Relaxed structures from a DFT study of S on As's site at the Ga core of the Frank partial of vacancy type in GaAs (F-43m)

They can include metastable forms and reference structures, such as a clean host or a free molecule. Learned potentials proposed many of the starting structures, and made any amorphous part.

The defect in the dipole's cell (As307Ga308S, charge +1), relaxed in r2SCAN:
616
Lattice="21.3215 -21.2769 -1.8854 20.0624 21.2769 1.9412 0 0 16.0337" pbc="T T T"
As 23.966 -11.875 0.049
Ga 26.284 -11.048 0.026
As 26.283 -8.59 0.031
Ga 28.528 -7.63 -0.002
As 33.063 -7.5 0.026
Ga 7.862 -6.633 0.043
Ga 35.28 -6.345 0.031
As 28.501 -5.22 0.019
Ga 24.013 -4.542 0.04
As 7.912 -4.165 0.031
Ga 30.539 -3.897 -0.003
As 35.303 -3.793 -0.004
Ga 10.277 -3.61 -0.032
Ga 3.35 -2.955 0.029
As 24.113 -2.108 0.04
Ga 26.372 -1.217 0.014
As 3.488 -0.47 0.042
As 19.105 -18.329 0.09
Ga 21.495 -17.572 0.093
As 21.581 -15.11 0.072
Ga 23.939 -14.337 0.059
Ga 16.952 -14.075 0.077
As 17.004 -11.615 0.07
Ga 19.351 -10.936 0.064
Ga 12.427 -10.385 0.077
As 19.382 -8.488 0.062
As 12.445 -7.934 0.089
Ga 21.704 -7.748 0.052
Ga 14.815 -7.379 0.059
As 21.713 -5.304 0.053
As 14.85 -4.95 0.061
Ga 17.196 -4.323 0.067
Ga 37.651 -2.845 0.07
As 17.254 -1.906 0.089
Ga 29.559 -1.699 0.069
Ga 19.568 -1.171 0.068
Ga 12.705 -0.592 0.095
As 37.674 -0.342 0.074
Ga 14.963 2.112 0.217
As 12.607 1.738 0.873
Ga 9.472 7.546 1.783
As 7.355 6.173 1.937
As 14.094 7.64 1.922
As 9.528 10.004 1.873
As 16.309 11.01 1.947
Ga 11.685 11.289 1.906
Ga 27.455 -14.305 2.034
As 27.462 -11.805 2.04
Ga 29.676 -10.665 2.014
As 29.721 -8.208 2.031
Ga 25.15 -7.768 2.04
Ga 31.855 -6.912 2.04
As 25.153 -5.317 2.042
Ga 27.41 -4.391 2.026
As 31.788 -4.413 2.04
As 4.5 -3.833 2.032
Ga 34.065 -3.56 2.049
Ga 6.89 -3.164 2.034
As 27.736 -1.957 2.03
Ga 23.004 -1.245 2.048
As 7.167 -0.652 2.023
S 34.094 -0.004 2.039
Ga 4.807 0.317 2.021
Ga 31.888 1.12 2.028
As 23 1.181 2.045
Ga 25.305 1.957 2.032
As 4.964 2.817 2.01
Ga 7.373 3.599 2.017
As 32.158 3.566 2.021
Ga 34.546 4.089 2.023
As 25.306 4.364 2.023
As 18.543 4.521 2.043
Ga 27.647 4.94 2.019
Ga 20.829 5.303 2.025
As 34.655 6.562 2.013
As 27.724 7.371 2.004
As 20.847 7.742 1.992
Ga 30.098 7.885 2.007
Ga 23.16 8.483 1.996
Ga 16.339 8.568 1.961
As 30.122 10.338 1.999
As 23.186 10.926 1.982
Ga 25.525 11.61 1.988
Ga 18.612 11.857 1.963
As 25.559 14.057 1.977
As 18.635 14.316 1.954
Ga 20.975 15.103 1.966
As 21.04 17.564 1.957
As 22.675 -18.405 2.102
Ga 17.953 -17.461 2.094
As 25.112 -15.152 2.067
As 18.065 -14.988 2.081
Ga 20.428 -14.264 2.078
As 20.48 -11.804 2.068
As 13.546 -11.313 2.072
Ga 22.817 -11.041 2.056
Ga 15.9 -10.699 2.075
As 22.841 -8.584 2.054
As 15.924 -8.252 2.075
As 8.956 -7.556 2.055
Ga 18.272 -7.614 2.068
Ga 11.306 -6.952 2.064
As 18.299 -5.179 2.072
As 11.323 -4.47 2.07
Ga 20.613 -4.449 2.06
Ga 13.734 -4.109 2.067
As 20.698 -2.014 2.062
As 13.711 -1.715 2.075
Ga 16.09 -1.076 2.081
Ga 38.954 0.47 2.05
As 16.265 1.314 2.093
Ga 18.531 2.092 2.062
Ga 13.998 5.247 2.126
As 11.573 4.731 2.534
As 12.751 1.496 3.387
As 10.848 6.866 3.662
Ga 12.898 8.255 3.905
As 12.891 10.687 3.923
As 15.151 14.221 3.943
As 17.508 17.589 3.948
As 19.962 20.879 3.949
Ga 26.271 -11.049 4.047
As 26.274 -8.588 4.049
As 12.447 -7.923 4.046
Ga 28.504 -7.597 4.037
As 33.068 -7.514 4.048
As 28.487 -5.197 4.041
Ga 24.016 -4.545 4.05
Ga 3.351 -2.958 4.029
Ga 37.651 -2.843 4.048
Ga 29.559 -1.697 3.982
As 3.493 -0.475 4.001
As 37.675 -0.341 4.028
Ga 1.157 0.4 3.997
As 30.576 0.5 4.023
Ga 35.356 0.622 4.024
As 26.418 1.156 4.042
Ga 21.869 2.02 4.05
Ga 15.048 2.106 4.029
As 8.552 2.61 4.045
As 35.621 3.117 4.035
Ga 3.746 3.649 3.996
As 28.738 4.127 4.041
As 21.92 4.454 4.037
Ga 24.224 5.197 4.042
Ga 17.436 5.339 4.046
As 31.208 6.97 4.022
Ga 33.572 7.509 4.024
As 24.273 7.626 4.001
As 17.442 7.771 3.986
Ga 26.61 8.284 3.988
Ga 19.736 8.582 3.998
As 26.64 10.717 3.987
As 19.748 11.031 3.975
Ga 29.012 11.263 4.001
Ga 15.132 11.74 3.952
Ga 22.074 11.797 3.983
As 22.117 14.254 3.973
Ga 24.471 14.971 3.983
Ga 17.467 15.114 3.956
Ga 19.878 18.402 3.957
As 19.102 -18.335 4.101
Ga 21.493 -17.579 4.106
As 21.577 -15.116 4.085
Ga 23.935 -14.343 4.075
Ga 16.945 -14.09 4.085
As 23.957 -11.879 4.064
As 17.001 -11.627 4.076
Ga 19.348 -10.941 4.073
Ga 12.433 -10.374 4.062
As 19.382 -8.493 4.07
Ga 21.705 -7.752 4.06
Ga 14.813 -7.359 4.085
Ga 7.854 -6.629 4.059
Ga 35.282 -6.349 4.078
As 21.716 -5.307 4.061
As 14.84 -4.924 4.094
Ga 17.192 -4.32 4.077
As 7.897 -4.157 4.063
Ga 30.537 -3.895 4.079
As 35.304 -3.797 4.104
As 24.114 -2.111 4.053
As 17.253 -1.903 4.067
Ga 19.567 -1.165 4.057
Ga 26.374 -1.223 4.053
Ga 12.711 -0.787 4.136
Ga 8.243 0.11 4.148
As 19.571 1.264 4.092
As 15.175 4.498 4.088
Ga 31.115 4.521 4.053
Ga 10.266 -3.635 4.177
Ga 11.028 3.083 4.251
As 10.351 -1.218 4.817
Ga 28.637 1.833 4.788
Ga 9.559 7.303 5.788
As 9.593 9.851 5.834
As 7.343 6.136 5.901
As 13.996 7.509 5.94
Ga 11.685 11.266 5.931
Ga 27.49 -14.32 6.048
As 27.484 -11.813 6.037
Ga 29.712 -10.687 5.958
As 29.767 -8.206 6.007
Ga 31.885 -6.817 6.041
Ga 27.406 -4.379 6.05
As 4.463 -3.848 6.043
As 27.768 -1.951 6.037
As 34.121 -0.324 6.006
Ga 4.659 0.338 6.031
Ga 31.936 0.893 6.042
As 22.958 1.169 6.049
Ga 25.236 1.917 6.036
As 4.947 2.818 6
As 32.152 3.431 6.03
Ga 7.373 3.591 6.018
Ga 34.519 4.057 6.048
As 25.346 4.346 6.028
Ga 27.672 5.069 6.025
Ga 20.813 5.291 6.042
As 34.647 6.537 6.03
As 27.71 7.465 6.012
As 20.859 7.734 5.999
Ga 30.101 7.905 6.021
Ga 16.251 8.499 5.981
Ga 23.169 8.483 6.003
As 30.129 10.354 6.01
As 23.187 10.925 5.99
As 16.284 10.963 5.964
Ga 25.53 11.59 5.997
Ga 18.591 11.834 5.976
As 25.558 14.043 5.991
As 18.625 14.3 5.965
Ga 20.968 15.095 5.972
As 21.038 17.558 5.964
As 22.684 -18.404 6.114
Ga 17.931 -17.477 6.102
As 25.132 -15.151 6.076
As 18.057 -15 6.09
Ga 20.418 -14.27 6.086
As 20.475 -11.808 6.078
As 13.534 -11.298 6.079
Ga 22.81 -11.041 6.068
Ga 15.896 -10.717 6.08
As 22.838 -8.583 6.065
As 15.925 -8.274 6.077
Ga 25.146 -7.763 6.054
As 8.969 -7.563 6.062
Ga 18.269 -7.621 6.075
Ga 11.355 -7.081 6.078
As 25.151 -5.312 6.056
As 18.295 -5.187 6.077
As 11.409 -4.655 6.084
Ga 20.608 -4.456 6.066
As 31.885 -4.295 6.057
Ga 13.746 -4.005 6.101
Ga 6.832 -3.164 6.065
Ga 34.035 -2.953 6.062
As 20.671 -2.023 6.068
As 13.859 -1.563 6.143
Ga 22.982 -1.257 6.056
Ga 16.211 -1.033 6.089
As 6.917 -0.636 6.084
Ga 38.938 0.463 6.052
As 16.065 1.368 6.135
Ga 18.397 2.107 6.081
As 18.514 4.532 6.07
Ga 13.9 5.061 6.074
As 12.109 3.419 6.384
As 10.381 -1.181 7.343
Ga 28.628 1.832 7.266
As 10.704 6.844 7.845
Ga 12.831 8.176 7.939
As 12.876 10.637 7.941
As 19.973 20.884 7.949
Ga 26.285 -11.046 8.046
Ga 28.534 -7.623 8.027
As 28.511 -5.213 8.039
As 7.911 -4.164 8.049
Ga 10.276 -3.61 7.986
Ga 3.345 -2.954 8.047
Ga 26.379 -1.221 8.034
Ga 8.328 0.205 7.964
Ga 1.146 0.401 8.032
As 30.542 0.499 8.037
Ga 35.36 0.525 8.047
As 26.415 1.158 8.03
As 8.582 2.815 8.046
As 35.612 3.057 8.037
Ga 3.765 3.65 8.005
As 28.737 4.127 8.01
As 21.928 4.45 8.04
Ga 31.121 4.497 8.021
Ga 24.229 5.194 8.015
As 31.208 6.953 8.019
Ga 33.566 7.516 8.028
As 24.271 7.624 8.013
As 17.45 7.772 7.983
Ga 26.608 8.279 8.034
Ga 19.742 8.58 7.992
As 26.636 10.712 8.013
As 19.748 11.028 7.982
Ga 29.006 11.261 8.012
Ga 15.113 11.724 7.964
Ga 22.072 11.793 7.99
As 15.15 14.211 7.972
As 22.106 14.248 7.981
Ga 24.456 14.961 7.988
Ga 17.462 15.123 7.962
As 17.493 17.601 7.953
Ga 19.871 18.405 7.963
As 19.098 -18.335 8.107
Ga 21.488 -17.575 8.11
As 21.579 -15.113 8.089
Ga 23.937 -14.338 8.077
Ga 16.943 -14.09 8.094
As 23.966 -11.875 8.067
As 16.999 -11.626 8.087
Ga 19.346 -10.942 8.082
Ga 12.426 -10.387 8.094
As 26.289 -8.587 8.05
As 19.379 -8.493 8.079
As 12.444 -7.935 8.106
Ga 21.701 -7.751 8.07
As 33.067 -7.473 8.051
Ga 14.814 -7.38 8.076
Ga 7.861 -6.632 8.06
Ga 35.263 -6.27 8.069
As 21.712 -5.306 8.07
As 14.85 -4.951 8.078
Ga 24.011 -4.542 8.059
Ga 17.196 -4.324 8.083
Ga 30.551 -3.888 8.06
As 35.271 -3.734 8.062
Ga 37.63 -2.847 8.07
As 24.117 -2.108 8.054
As 17.255 -1.907 8.106
Ga 29.55 -1.701 8.052
Ga 19.57 -1.171 8.086
Ga 12.705 -0.593 8.112
As 3.483 -0.47 8.057
As 37.702 -0.35 8.063
As 19.58 1.258 8.053
Ga 21.877 2.016 8.056
As 15.116 4.514 8.118
Ga 17.392 5.342 8.08
Ga 14.964 2.112 8.235
Ga 10.731 4.337 8.162
As 12.607 1.737 8.89
Ga 9.471 7.554 9.803
As 14.096 7.641 9.943
As 9.53 10.013 9.893
Ga 11.683 11.312 9.93
Ga 29.684 -10.636 10.031
As 29.758 -8.171 10.048
Ga 27.411 -4.389 10.043
As 4.497 -3.831 10.049
As 27.741 -1.957 10.047
As 7.162 -0.651 10.04
Ga 4.801 0.318 10.038
Ga 31.877 1.004 10.046
Ga 25.312 1.956 10.049
As 4.963 2.817 10.027
As 32.154 3.486 10.038
Ga 7.372 3.601 10.035
Ga 34.536 4.044 10.04
As 25.306 4.362 10.039
Ga 27.648 4.931 10.036
Ga 20.83 5.302 10.043
As 7.356 6.176 9.955
As 34.648 6.53 10.029
As 27.725 7.365 10.021
As 20.848 7.742 10.01
Ga 30.099 7.878 10.024
Ga 23.16 8.482 10.013
Ga 16.34 8.569 9.982
As 30.121 10.333 10.016
As 23.186 10.926 9.999
As 16.31 11.011 9.973
Ga 25.524 11.61 10.005
Ga 18.612 11.863 9.981
As 25.558 14.057 9.995
As 18.632 14.322 9.973
Ga 20.972 15.106 9.983
As 21.034 17.566 9.975
As 22.673 -18.405 10.119
Ga 17.933 -17.478 10.11
As 25.114 -15.149 10.083
As 18.06 -15.002 10.097
Ga 20.422 -14.271 10.094
Ga 27.456 -14.297 10.051
As 20.478 -11.809 10.084
As 27.47 -11.794 10.056
As 13.545 -11.319 10.086
Ga 22.814 -11.043 10.073
Ga 15.898 -10.703 10.089
As 22.841 -8.585 10.07
As 15.923 -8.255 10.091
Ga 25.15 -7.768 10.056
As 8.956 -7.556 10.071
Ga 18.271 -7.615 10.084
Ga 11.305 -6.952 10.08
Ga 31.888 -6.801 10.057
As 25.154 -5.316 10.058
As 18.299 -5.18 10.088
As 11.323 -4.47 10.086
Ga 20.612 -4.45 10.077
As 31.891 -4.287 10.057
Ga 13.734 -4.109 10.083
Ga 6.888 -3.163 10.051
Ga 34.046 -2.934 10.064
As 20.702 -2.015 10.079
As 13.712 -1.715 10.091
Ga 23.009 -1.246 10.065
Ga 16.091 -1.076 10.098
As 34.064 -0.3 10.057
Ga 38.945 0.464 10.068
As 23.005 1.18 10.061
As 16.267 1.314 10.11
Ga 18.533 2.091 10.079
As 18.544 4.519 10.06
Ga 13.998 5.248 10.145
As 11.573 4.734 10.553
As 12.751 1.496 11.403
As 10.849 6.871 11.679
Ga 12.897 8.263 11.922
As 12.891 10.697 11.94
Ga 28.51 -7.59 12.042
Ga 30.549 -3.885 12.05
Ga 3.346 -2.957 12.046
Ga 29.549 -1.698 12.034
As 3.487 -0.474 12.02
Ga 1.148 0.4 12.016
Ga 15.049 2.105 12.045
As 35.612 3.059 12.049
Ga 3.745 3.651 12.013
As 31.209 6.952 12.033
Ga 33.57 7.501 12.032
As 24.273 7.625 12.018
As 17.444 7.769 12.004
Ga 26.61 8.282 12.003
Ga 19.737 8.584 12.015
As 26.64 10.716 12.003
As 19.748 11.034 11.992
Ga 29.012 11.263 12.015
Ga 15.127 11.762 11.969
Ga 22.074 11.799 12
As 15.142 14.245 11.96
As 22.115 14.256 11.989
Ga 24.469 14.973 12
Ga 17.459 15.129 11.973
As 17.49 17.6 11.965
Ga 19.862 18.402 11.974
As 19.957 20.879 11.965
As 19.102 -18.334 12.119
Ga 21.493 -17.578 12.123
As 21.578 -15.115 12.101
Ga 23.935 -14.341 12.091
Ga 16.945 -14.09 12.096
As 23.959 -11.877 12.079
As 17.001 -11.627 12.091
Ga 26.273 -11.045 12.061
Ga 19.348 -10.941 12.088
Ga 12.434 -10.374 12.074
As 26.28 -8.584 12.063
As 19.382 -8.493 12.086
As 12.447 -7.923 12.061
Ga 21.704 -7.751 12.076
As 33.073 -7.486 12.056
Ga 14.813 -7.359 12.101
Ga 7.854 -6.629 12.075
Ga 35.265 -6.272 12.072
As 21.715 -5.307 12.077
As 28.498 -5.19 12.055
As 14.841 -4.924 12.111
Ga 24.015 -4.544 12.064
Ga 17.193 -4.32 12.093
As 7.896 -4.157 12.079
As 35.271 -3.735 12.071
Ga 37.629 -2.845 12.081
As 24.119 -2.11 12.072
As 17.255 -1.903 12.084
Ga 19.569 -1.165 12.073
Ga 26.382 -1.226 12.066
As 37.701 -0.348 12.072
As 30.543 0.499 12.056
Ga 35.359 0.527 12.066
As 26.415 1.153 12.066
As 19.574 1.264 12.109
Ga 21.873 2.019 12.067
As 8.552 2.61 12.062
As 28.738 4.121 12.061
As 15.177 4.496 12.104
As 21.921 4.453 12.054
Ga 31.12 4.495 12.052
Ga 24.225 5.195 12.059
Ga 17.438 5.337 12.063
Ga 10.266 -3.635 12.193
Ga 12.711 -0.787 12.152
Ga 8.242 0.11 12.164
Ga 11.028 3.084 12.268
As 10.351 -1.217 12.832
Ga 28.628 1.831 12.823
Ga 9.558 7.311 13.803
As 9.595 9.862 13.848
As 7.344 6.139 13.917
Ga 11.683 11.289 13.94
Ga 29.713 -10.686 13.973
As 29.767 -8.206 14.018
Ga 4.659 0.338 14.047
As 4.947 2.819 14.015
As 32.152 3.431 14.046
Ga 7.373 3.594 14.033
Ga 34.518 4.056 14.036
As 25.346 4.346 14.046
Ga 27.672 5.069 14.041
As 34.647 6.537 14.039
As 13.997 7.508 13.953
As 27.71 7.465 14.028
As 20.86 7.734 14.015
Ga 30.101 7.905 14.026
Ga 16.251 8.5 13.994
Ga 23.17 8.484 14.02
As 30.129 10.354 14.022
As 23.187 10.925 14.006
As 16.286 10.965 13.972
Ga 25.53 11.591 14.012
Ga 18.59 11.84 13.991
As 25.558 14.043 14.006
As 18.622 14.306 13.979
Ga 20.965 15.098 13.989
As 21.032 17.561 13.98
As 22.687 -18.403 14.131
Ga 17.95 -17.459 14.117
As 25.133 -15.15 14.091
As 18.062 -14.986 14.106
Ga 20.424 -14.263 14.102
Ga 27.491 -14.319 14.063
As 20.478 -11.803 14.094
As 27.484 -11.813 14.052
As 13.536 -11.292 14.093
Ga 22.813 -11.038 14.083
Ga 15.899 -10.713 14.094
As 22.84 -8.581 14.08
As 15.926 -8.271 14.093
Ga 25.147 -7.762 14.066
As 8.97 -7.563 14.077
Ga 18.271 -7.619 14.091
Ga 11.355 -7.081 14.093
Ga 31.885 -6.817 14.051
As 25.152 -5.311 14.069
As 18.295 -5.186 14.094
As 11.409 -4.655 14.1
Ga 20.609 -4.456 14.082
Ga 27.407 -4.379 14.06
As 31.885 -4.295 14.052
Ga 13.746 -4.005 14.117
As 4.463 -3.847 14.057
Ga 6.832 -3.164 14.08
Ga 34.035 -2.95 14.063
As 20.671 -2.023 14.085
As 27.769 -1.951 14.071
Ga 22.982 -1.257 14.072
Ga 16.211 -1.033 14.105
As 6.917 -0.636 14.1
As 34.123 -0.323 14.108
Ga 38.937 0.464 14.083
Ga 31.938 0.893 14.052
As 22.958 1.17 14.069
Ga 25.236 1.917 14.059
Ga 18.398 2.106 14.096
As 18.515 4.531 14.087
Ga 13.9 5.06 14.089
Ga 20.813 5.291 14.059
As 13.859 -1.563 14.16
As 16.066 1.367 14.152
As 12.111 3.416 14.4
Ga 28.637 1.835 15.301
As 10.382 -1.182 15.358
As 10.705 6.843 15.858
Ga 12.831 8.176 15.949
As 12.876 10.637 15.945
As 15.15 14.212 15.948
Ga 8.329 0.205 15.98
Ga 3.767 3.651 16.021
As 28.737 4.133 16.03
Ga 31.116 4.522 16.019
Ga 24.229 5.195 16.032
As 31.208 6.971 16.03
Ga 33.569 7.524 16.036
As 24.271 7.625 16.03
As 17.45 7.772 15.996
Ga 26.608 8.282 16.049
Ga 19.742 8.58 16.008
As 26.637 10.714 16.028
As 19.748 11.029 15.996
Ga 29.007 11.26 16.026
Ga 15.112 11.724 15.967
Ga 22.072 11.793 16.006
As 22.107 14.248 15.996
Ga 24.456 14.961 16.004
Ga 17.462 15.124 15.982
As 17.492 17.602 15.975
Ga 19.871 18.405 15.983
As 19.972 20.884 15.98
Ga 1.154 0.402 16.051
As 30.574 0.5 16.068
Ga 35.355 0.62 16.093
As 26.419 1.161 16.055
As 19.578 1.258 16.071
Ga 21.873 2.018 16.073
As 8.582 2.815 16.061
As 35.621 3.115 16.051
As 15.117 4.514 16.133
As 21.928 4.451 16.057
Ga 17.392 5.342 16.095
Ga 10.732 4.336 16.175
